{"formula": "slab model of the monoclinic ZrO2 (001) surface (P21/c, free-standing, 6 cation layers)", "case": "p(2×1), clean surfaces, 1 Si on Zr sites per 54 Å², dopants one cation layer below the surface", "xc": "r2SCAN+rVV10", "remark": "not checked against measurements", "Si solution energy E_sol (α-cristobalite as source, monoclinic ZrO2 as by-product) [eV per Si]": 0.679, "doping-induced change in the vacuum level difference (dopant-side surface minus opposite surface) [eV]": -0.25}
{"formula": "vacuum-separated Hf0.5Zr0.5O2 (101) slab containing 6 cation planes and constructed from the tetragonal structure (space group P42/nmc)", "case": "indexed on a 3.6 × 3.6 × 5.2 Å cell, Hf and Zr in alternate planes, with 2 H2O taken up on each face, doped with 1 Si for Hf per 45 Å² cell, dopants in the second cation layer at the face with the higher vacuum level before doping", "xc": "one-shot HSE06 on r2SCAN+rVV10 orbitals and geometries", "remark": "not checked against measurements", "Si solution energy E_sol (α-cristobalite as source, monoclinic HfO2 as by-product) [eV per Si]": 0.717}